Computed values

At the PBEsol level, monoclinic Y₂Mg₃Si₂ (C2/m) shows a θD^el of 445.5 K.
According to LDA, tetragonal CsLi₂Br₃ (P-4m2) has a θD^el of 173.2 K.